Cleavage on the (110) plane of lead monotelluride (No. 225) (cleaved between atomic layers 2.31 Å apart, each surface terminated by both Pb and Te) was studied in DFT-r2SCAN, where its unrelaxed E_sep (opening δ = 1.05 Å) equals 0.460 J/m², its unrelaxed E_sep (opening δ = 1.4 Å) equals 0.608 J/m², its unrelaxed E_sep (opening δ = 1.9 Å) equals 0.754 J/m², its unrelaxed E_sep (opening δ = 2.6 Å) equals 0.864 J/m², its unrelaxed E_sep (opening δ = 3.6 Å) equals 0.924 J/m² and its decohesion energy for complete rigid separation equals 0.951 J/m². Within CCSD(T)//ωB97X-D3(BJ), dissociative electron ionisation of an isolated InFCl2 molecule into InFCl⁺, atomic chlorine and 2 outgoing electrons (remark: not checked against measurements) is found to have a reaction threshold energy from thermochemistry at 0 K of 12.17 eV. Within rev-vdW-DF2, the reaction SiCH3* + H* → CH4* + Si* on Co(0001) (remark: this method missed its lab check) is found to have an E_act vs. separately adsorbed reactants of 2.20 eV. a substrate-free film of 6 cation layers cut parallel to (10-10) from a wurtzite-type ZnO crystal (P63mc) (double-sided adsorption, 3 H2O per side per (2×1) cell of 34 Å²) was studied in LDA on r²SCAN+rVV10 geometries (remark: the same calculation in r2SCAN+rVV10 missed its lab check), where its surface energy (mean of both faces, relative to the crystal and free H2O at 0 K) equals -0.97 J/m² and its ΔE per adsorbed H2O with respect to the clean film (negative when adsorption is favored) equals -1.472 eV. Within r²SCAN+rVV10, a parallel bilayer of MoSe2 on WSe2 with its upper layer shifted 7/12 of the cell's long diagonal from AbA AbA stacking (sites lettered from the bottom, anions in capitals, strained to a common lattice, AbA BcB is at 1/3) (remark: not checked against measurements) is found to have a relative energy with respect to AbA BcB stacking of 9.29 meV per unit cell, a spacing of the atomic planes bounding the van der Waals gap of 3.333 Å and an out-of-plane potential difference (top minus bottom, in vacuum) of -2.4 mV. B on Ga's site at the antiphase boundary on (110) in gallium monophosphide (No. 216) (slid along the fault plane from the ideal geometry, net charge 0, vs. the equivalent bulk site) was studied in HSE06 on r²SCAN geometries (VASP) (remark: not checked against measurements; the reference site may not be converged), where its site energy at 0.9 Å from the fault center with 3 P and 1 Ga neighbors equals -0.195 eV and its E_site at d = 2.9 Å from the fault center (next to 4 P) equals 0.169 eV. penetration of atomic hydrogen into the silicon-terminated (111) surface of CoSi2 (10.1 at./nm² of adsorbed H (5 per simulation cell), weakest-bound atom migrating from the shallower (≤ 2.58 Å) to the deeper (2.58–5.16 Å) subsurface region, most stable site in each, others as surface spectators) was studied in r²SCAN+rVV10 on rescaled rev-vdW-DF2 geometries (remark: not checked against measurements; the thin clean slab is slightly more stable with its upper planes slid), where its energy barrier for the entire pathway, neglecting zero-point vibrational energy equals 0.21 eV. Within HISS, an O vacancy with added F near the interface of La-doped HfO2/SiO2 on Si(001) (0.2 Å into the amorphous HfO2 from interface 2, the first interface of SiO2 with HfO2) (remark: one site in one model; includes a wider rearrangement of the stack; a lower structure may be missing; not checked against measurements) is found to have an energy change on passivation, with atoms exchanged with F2 molecules and the Fermi level at the centre of the silicon band gap (negative if energy is released) of -3.86 eV and a ΔE_pass (from HF, 1/2 H2 released, EF at Si midgap, negative if exothermic) of -0.82 eV. Within r²SCAN+rVV10, the reaction Hf(NMe2)4 → C8H23HfN4* + H* (by C-H scission; Hf(NMe2)4 = tetrakis(dimethylamido)hafnium) at a full inhibitor layer of acetic acid (bound by AcOH + OH* → C2H3O2* + H2O; 3.8 per nm²) on disordered RuO2/Ru(0001) with 3.8 OH nm⁻², a stand-in for ruthenium's native oxide (A = 1.57 nm² per cell) (remark: one patch of a glass that a learned potential made) is found to have a QTAIM charge of the reacting Ru atom at the transition state of 0.97 e, a QTAIM charge of the reacting O atom at the transition state of -1.00 e, a QTAIM charge of the reacting C atom at the transition state of 0.29 e and a QTAIM charge of the reacting H atom at the transition state of 0.44 e. Within r²SCAN-D4//ωB97X-D3(BJ), gaseous α-terpinene (name: 1-isopropyl-4-methyl-1,3-cyclohexadiene) (remark: this method's mean absolute error is over its lab check's limit) is found to have a vertical IP of 7.31 eV. The Al_Si defect in diamond cubic elemental silicon (chemical potentials referenced to the elemental phases) was studied in r²SCAN with HSE06 band edges (remark: not checked against measurements), where its defect formation energy with EF halfway between the VBM and CBM equals 0.86 eV and its thermodynamically stable charge state at EF = E_VBM + Eg/2 equals -1 e. Within transition-state theory on r²SCAN+rVV10, the reaction [C2H3O2]* + Mo(cht)(CO)3 → [C2H3O2]Mo(cht)(CO)2* + CO (Mo(cht)(CO)3 = tricarbonyl(cycloheptatriene)molybdenum) at a full inhibitor layer of acetic acid (bound by AcOH + OH* → C2H3O2* + H2O; 5.4 per nm²) on amorphous Al2O3 with 7.2×10¹⁴ OH/cm² (supercell area 1.11 nm², p_gas = 10 Pa) (remark: not checked against measurements; an unconfirmed saddle; one patch of a glass that a learned potential made; the reference layer relaxed to a lower form; the slab has a lower form; with estimated vibrations) is found to have a log10(net TOF / s⁻¹) at 150 °C, without competing reactions of -13.1, a log10(net TOF / s⁻¹) at 250 °C, without competing reactions of -10.8 and a log10(net TOF / s⁻¹) at 350 °C, without competing reactions of -9.1. Within r²SCAN+rVV10, an F atom (in CF; bonded to C) of reacted CF2 (split into CF (on Al and Ni) and F (on Al)) on pristine NiAl(110) (at a coverage of 1.08/nm²) (remark: other products may be lower) is found to have a r(F-C) of 1.38 Å and a height along the surface normal, measured from the adsorbate-free slab's topmost heavy atom of 2.3 Å. moly disilicide (No. 139) (C11b, tension ∥ [111], all other σij = 0) was studied in DFT-r2SCAN (remark: past the first instability in r2SCAN), where its shortest interatomic distance d(Si–Si) at the highest stress for pairs that were neighbours before straining equals 2.58 Å, its longest Si–Si bond length at peak stress (bonds as defined in the unstrained crystal) equals 3.09 Å, its d_min(Mo–Si) at peak stress (neighbor pairs of the unstrained lattice) equals 2.57 Å and its length of the longest original Mo–Si bond at the stress maximum equals 3.03 Å. Within harmonic transition-state theory on rev-vdW-DF2, MoOCl4* → MoOCl3* + Cl* on Mo(110) precovered with 10.7 O/nm² (in-plane cell area 1.12 nm²) (remark: this method missed its lab check on clean surfaces' barriers; the layer has a lower arrangement that the search missed; the barrier may be far too high, as the path may not begin at the reactant's lowest pose; the layer rearranges into a higher form than its reference, and a lower one may exist; a lower path, on which other bonds change too, may exist; may be too fast, as any rise to the separated fragments isn't counted) is found to have a log10 γ (reaction probability per gas-phase collision with the surface, no blocking by the layer, 300 °C) of 0.0. The reaction Si-O + HF → Si-F + H-O of one molecule with one Si-O bond in SiO2 (amorphous) (for the bond with the lowest-energy transition state found) was studied in r²SCAN on r²SCAN+rVV10 geometries (remark: barely checked against measurements; a learned potential made the glass; probably about 0.2 eV too low, to judge by coupled cluster on molecules), where its energy barrier relative to the most stable pre-reaction complex at the bond equals 0.89 eV. A Zn atom (bonded to 4 O at 1.93 to 1.99 Å) in amorphous In-Ga-Zn oxide (In:Ga:Zn = 2:1:3) (defect-free, quenched sample 1) was studied in DFT-r2SCAN (remark: such values missed their lab check; a learned potential made the glass), where its ⁶⁷Zn C_Q equals -14.4 MHz and its EFG asymmetry parameter η equals 0.50. The reaction Mo(C6H6)2 → C12H11Mo* + H* (by C-H scission) on Cu2O(100) with 5.6 bridging OH per nm² (a model of copper's native oxide) (1.43 nm² cell) was studied in r²SCAN+rVV10, where its dTS(H–O) of the bond formed in the reaction equals 1.29 Å, its dTS(C–Cu) of the bond formed in the reaction equals 2.04 Å, its dTS(C–H) of the bond cleaved in the reaction equals 1.36 Å, its lower limit on the imaginary-mode wavenumber at the TS equals 1256 cm⁻¹ and its zero-point energy correction to the transition-state energy relative to the separated reactants equals -0.16 eV. Within PBE0-D3(BJ)/SMD//B3LYP-D4, the aqueous cleavage of the Si-O bond of Si(OH)3-OAl(OH)3⁻ (a cluster model of a silicate of Al) by OH⁻ (1 M etchant, 3 more waters treated explicitly, associative channel) (remark: this method missed its lab check; in ωB97M-V/SMD it lies below a neighboring minimum, so is no barrier from that side; continuum solvation is poor at so high a charge; includes the metal's uptake of water; the metal may hold too few waters; forms with a further bridge, which can be much lower, were left out) is found to have a ΔG(separated reactants → TS2) at 25 °C (H transfer) of 69.9 kJ/mol and a Gibbs free energy of TS3 (Si-O bond cleavage) relative to the separated reactants at 25 °C of 77.2 kJ/mol. Within r²SCAN+rVV10, a shorted capacitor of wurtzite Al0.67Sc0.33N (0001) on Ti-ended TiN(111) and under Al(111) (8 cation planes thick, ordered alloy with zigzag chains of the rarer cation, rock-salt TiN and fcc Al strained to fit the film, abrupt single-domain model, polarized away from the top interface, at the interface that the polarization points away from) (remark: not checked against measurements; the bottom electrode is strained by up to 5.6%; an electrode reconstructed) is found to have a 2D density of N(film)···Al(electrode) close contacts of 10.9 per nm², a minimum d(N–Al) across the interface (film N, electrode Al) of 1.92 Å, an average length of interfacial contacts between N atoms of the film and Al atoms of the electrode of 1.94 Å, a 2D density of Sc(film)···Al(electrode) close contacts of 14.5 per nm², a minimum d(Sc–Al) across the interface (film Sc, electrode Al) of 2.96 Å and an average length of interfacial contacts between Sc atoms of the film and Al atoms of the electrode of 3.26 Å. Sb on Ru's site in Ru (P63/mmc) was studied in r²SCAN + defect scattering theory, where its Δρ0,avg/c in the dilute limit equals 8.34 μΩ cm per at.%, its dilute-limit defect resistivity per at.% for current along a equals 8.92 μΩ cm per at.% and its residual resistivity increase per at.% of defects along [001], dilute limit equals 7.19 μΩ cm per at.%. gaseous La(iPrCp)2⁺ (rearranged, cation of: bis(isopropylcyclopentadienyl)lanthanum) was studied in ωB97M-V//ωB97X-D3(BJ), where its ground-state spin multiplicity (2S + 1) equals 1. the gas-phase dissociative electron attachment e⁻ + Cr(OH)2 → Cr(OH)⁻ + OH was studied in CCSD(T)//ωB97X-D3(BJ) (remark: not checked against measurements), where its reaction threshold energy from thermochemistry at 0 K equals 3.51 eV. the B_Ru defect 2.1 Å beneath the Al/Ru-terminated (110) surface of RuAl (boron relaxes away from the ideal site) was studied in BEEF-vdW on rescaled rev-vdW-DF2 geometries (remark: the same calculation in rev-vdW-DF2 missed its lab check on pure metals), where its E_subst for B replacing Ru, with μ(B) = E(BH3, gas) − (3/2)E(H2, gas) and μ(Ru) = E(solid Ru) per atom equals 0.36 eV and its E_seg (vs. equivalent site 4.2 Å deep, negative when this site is preferred) equals -1.07 eV.